Computed values

Q: What does LAK on r2SCAN geometries give for an O atom (bonded to 1 In and 3 Zn; 3.88 Å from the defect) at interstitial H (charge -1; as H on metal; nearest metals Ga at 1.8 Å, In at 1.9 Å, Ga at 2.6 Å, In at 2.8 Å and Zn at 3.5 Å) in amorphous InGaZnO4 (cooled at 3 K/ps) (remark: such values missed their lab check; a learned potential made the glass; usually not the lowest form at this charge; includes a lasting rearrangement of the glass)?
A: The nuclear quadrupole coupling constant C_Q of ¹⁷O is 1.11 MHz.

Q: What does binary-encounter-Bethe (BEB) theory on G0W0 levels//ωB97X-D3(BJ) give for gaseous RuI(CO) (name: carbonyliodoruthenium) (remark: not checked against measurements; a ground state's spin is unsure)?
A: The kiz (Maxwellian, Te = 2 eV) is 9.6e-16 m³/s, the kiz (Maxwellian, Te = 3 eV) is 6e-15 m³/s, the kiz (Maxwellian, Te = 5 eV) is 3e-14 m³/s and the kiz (Maxwellian, Te = 10 eV) is 1.3e-13 m³/s.

Task: estimate the r2SCAN+rVV10 result for Zr(NMe2)4 adsorbed on bare GaAs(110) (coverage 0.74 × 10¹⁴ cm⁻², molecular state).
Answer: shortest Zr_ads–As_surf bond distance 2.88 Å, shortest N_ads–Ga_surf bond distance 2.07 Å, maximum adsorption-induced Zr–N bond length change 0.198 Å, maximum adsorption-induced C–N bond length change 0.026 Å and maximum adsorption-induced C–H bond length change 0.010 Å

Q: What does DD-RSH-CAM give for P on Al's site in MgAl2O4 spinel (Fd-3m) (remark: a further charge may be stable)?
A: The highest stable charge q is 2 e and the lowest value of q among the stable charge states is 0.00 e.

Q: What does r2SCAN meta-GGA give for MgZnO₂ (Pmc21) with 12.5% of the Zn sites occupied by W (2.6×10²¹ cm⁻³) (ordered alloy, periodic neutral dopants, undoped r2SCAN lattice parameters, site sym. m, w/o SOC) (remark: not checked against measurements; the host is distorted throughout the cell; another form is close in energy, and other methods may prefer it; the valence band edge is ill-defined)?
A: The mean position of the second-lowest minority-spin-channel W-d state in the conduction band with respect to the valence-band top is 7.29 eV, the onset of the second-lowest minority-spin W-d level in the conduction band above E_VBM is 6.21 eV, the top of the second-lowest minority-channel W d-like state in the conduction band above the VB edge is 8.79 eV, the filling of the second-lowest minority-spin W d level in the conduction band is 0.0 % and the percentage of the second-lowest minority-spin W d level in the conduction band localized on W is 34 %.

Q: What does r2SCAN on HSE06 geometries give for a Cd-for-Sn substitution (Cd_Sn) in rutile SnO₂ (P4₂/mnm) (charge +1, spin 3/2, about C1 symmetry, nucleus: Sn with 6 O at 2.01 to 2.11 Å, 2.11 Å from the atom with the most spin, mean of 2 alike) (remark: the isotropic part lacks core polarization)?
A: The Fermi contact term of the ¹¹⁹Sn hyperfine interaction is 92.6 MHz and the A_dip(¹¹⁹Sn) (A∥ = A_iso + 2A_dip) is 1.44 MHz.

Task: estimate the HSE06 on r2SCAN geometries result for an O atom (bonded to 3 Ga; 3.36 Å from the defect) at interstitial H (charge -1; as a hydroxyl; nearest metals Ga at 2.4 Å, Ga at 2.5 Å, Ga at 2.5 Å, Ga at 2.7 Å and Ga at 2.9 Å) in a-GaZnO (Ga:Zn = 5:1) (remark: such values missed their lab check; a learned potential made the glass; metals trap two of the electrons; includes a lasting rearrangement of the glass).
Answer: nuclear quadrupole coupling constant C_Q of ¹⁷O 5.51 MHz

Task: estimate the optB86b-vdW on r2SCAN geometries result for an Ir-for-Ru substitution (Ir_Ru) in intermetallic Ru₂Al₃ (I4/mmm) (Δμi ≤ 0 and vacancy E_f ≥ 0 as the only bounds on the rich limits, no limits from other compounds) (remark: not checked against measurements).
Answer: solution energy of Ir under Ru-rich conditions, relative to bulk Ir -0.69 eV and solution energy of Ir under Al-rich conditions, relative to bulk Ir -2.36 eV

Q: What does RPBE//r2SCAN+rVV10 give for the clean W(110) surface after uptake of 7.1 Br atoms/nm² (surface unit cell of 0.85 nm²) (remark: r2SCAN+rVV10 missed its lab check on level shifts)?
A: The work function is 4.01 eV and the work function shift with respect to the unmodified surface is -0.64 eV.

Q: What does rev-vdW-DF2 give for a pseudomorphically strained Os thin film on an adsorbate-free cubic TaN(100) substrate (remark: the same calculation in r2SCAN+rVV10 missed its lab check on wetting; includes a change of the substrate itself; a soft, vacancy-free slab, unlike the real crystal)?
A: The formation energy per atom of monolayer 3 relative to the unstrained bulk metal is 0.57 eV.

Q: What does HSE06+rVV10 on r2SCAN+rVV10 geometries give for lone hafnium atom on a free-standing one-layer GaSe membrane with one missing Se atom in the top face (at its adsorption site for approach from above, sheet supercell of 63 atoms)?
A: The absolute HOMO level on the vacuum scale, atom side is -5.37 eV and the lowest unoccupied eigenvalue aligned to the electrostatic vacuum potential on the atom's side is -3.68 eV.

Q: What does r2SCAN ΔSCF give for the nearest metal to an H on metal at an O vacancy holding two H (charge 0) in a-InZnO (In:Zn = 1:2) (remark: not checked against measurements; a learned potential made the glass; some sites include a lasting rearrangement of the glass)?
A: The average Zn 2p binding energy shift for 13 sites occupied by Zn, with respect to the Zn average in the defect-free film is 0.16 eV, the minimum Zn 2p core-level binding-energy shift over 13 Zn sites (relative to the Zn mean in the defect-free film) is -0.22 eV, the Zn 2p core-level binding energy shift relative to the Zn average in the defect-free film (maximum over 13 sites where the atom is Zn) is 0.72 eV, the 1σ width of the Zn 2p core-level shift (CLS) distribution for the 13 sites where that species is Zn is 0.23 eV, the ΔBE(Zn 2p) vs. the defect-free film's Zn mean, avg. of the 9 sites bonded to 3 O + 1 H is 0.23 eV and the ΔBE(Zn 2p) vs. the defect-free film's Zn mean, avg. of the 3 sites bonded to 4 O + 1 H is 0.10 eV.

Q: What does harmonic transition-state theory on optB88-vdW//rev-vdW-DF2 give for the elementary step Co(CO)₃(NO)* ⟶ Co(CO)₂(NO)* + CO* on CoSi₂(111) (Si termination) precovered with 2.7 N(CH₃)₂/nm² (1.12 nm² surface supercell) (remark: the same calculation in rev-vdW-DF2 missed its lab check on clean surfaces' barriers; DFT didn't follow the whole path; may be too fast, as any rise to the separated fragments isn't counted)?
A: The log10 of the forward rate constant in s⁻¹ at 200 °C is 4.6, the log10 of the forward rate constant in s⁻¹ at 300 °C is 5.6 and the log10 of the forward rate constant in s⁻¹ at 400 °C is 6.3.

Task: estimate the HSE06 ΔSCF on r2SCAN geometries result for a hydroxyl's O at interstitial H (charge -1; with two electrons trapped on metals) in a-InGaO (In:Ga = 3:1) (remark: a learned potential made the glass; without the cell's charged background, about 0.2 eV higher per unit of positive charge; most sites may ionize in a larger cell; some sites aren't minima in HSE06; some sites include a lasting rearrangement of the glass; most sites are probably less stable than at charge +1).
Answer: O 1s XPS binding-energy shift from the element's mean in the defect-free film (32-site average) 0.97 eV, XPS binding-energy shift of O 1s from the oxygen average in the defect-free film (lowest value among 32 sites) 0.27 eV, Eb(O 1s, highest of 32 sites) − Eb(O 1s, defect-free film mean) 1.98 eV, O 1s ⟨ΔEb⟩ over the 13 sites with bonds to 2 In (zero at the mean O binding energy of the film without defects) 0.88 eV, ΔBE(O 1s) vs. the defect-free film's O mean, avg. of the 5 sites bonded to 2 In + 1 Ga 1.25 eV and O 1s ⟨ΔEb⟩ over the 9 sites with bonds to 3 In (zero at the mean O binding energy of the film without defects) 0.96 eV

Q: What does r2SCAN meta-GGA give for Mg on Ti's site next to interstitial H in tetragonal SrTiO3 (I4/mcm) (charge -1, atom: O with 1 H at 0.98 Å, 1 Mg at 2.08 Å, 1 Ti at 2.08 Å and 4 Sr at 2.63 to 3.00 Å, 1.0 Å from the defect)?
A: The ground-state q_Bader(O) is -1.40 e and the change in O Bader charge relative to the perfect crystal is -0.09 e.

Q: What does r2SCAN+rVV10 on rev-vdW-DF2 geometries give for an ordered monolayer of the carboxylic acid C7H5F9O2 (R-COOH → RCOO* + ½ H2, R = 1H,1H,2H,2H-perfluorohexyl) on bare (100) surface of TiN (areal density 3.2 nm⁻², 2-molecule supercell) (remark: this kind of calculation missed its lab check; such changes were mostly too negative)?
A: The WF shift vs. uncoated substrate is 1.26 eV.